When the initial uptake of tetrakis(dimethylamido)hafnium after the inhibitor acetic acid (100 Pa; a full layer wherever it stays) on clean W(110) vs. β-Si₃N₄(0001) bearing 6.0 OH/nm² and 6.0 NH/nm² (precursor supplied at 10 Pa) is calculated with transition-state theory on optB88-vdW//r2SCAN+rVV10 (no better than guessing on published processes) (remark: r2SCAN+rVV10 missed its lab check on sticking probabilities; first steps on ideal surfaces, not a film's selectivity; the slab has a lower form; this approach missed its lab check on selectivity; uptake on W(110) is rough), the log10 of the uptake rate on W(110) over that on hydroxylated Si₃N₄ at 150 °C is -34.4, the log10 of the uptake rate on W(110) over that on hydroxylated Si₃N₄ at 250 °C is -29.9 and the log10 of the uptake rate on W(110) over that on hydroxylated Si₃N₄ at 350 °C is -26.8.